Computed values

Q: What does r2SCAN meta-GGA give for Mg15Ti16OsO48 [R3]?
A: The shear modulus is 85 GPa and the Young's modulus is 221 GPa.

Q: What does HSE06 hybrid DFT give for MgBeF4 [#88]?
A: The magnetic moment is 0.0 μB per atom.

Task: estimate the r2SCAN meta-GGA result for Tm3MgPt12 [P4/mmm].
Answer: shear modulus 82 GPa and Young's modulus 216 GPa

Task: estimate the GW (G₀W₀@r2SCAN) result for MgCd2TeSe2 [#36] (start: r²SCAN).
Answer: computed band gap 2.6 eV